- Sr4ZnCdAs4 [Cm]: PET-OMat-S (machine-learned potential) bulk modulus B0 40 GPa
- Ba₇CaCd₂ [P1, #1]: MACE-MPA-0 (machine-learned potential) bulk modulus B0 12 GPa